Simulation summary

Calculations on a delafossite PtCoO2(01-12)/cubic ZrO2(110) junction, fit 3 with r²SCAN+rVV10 yield a shortest interatomic distance across the interface of 1.84 angstrom and an interface dipole potential step ΔV of 1.12 eV.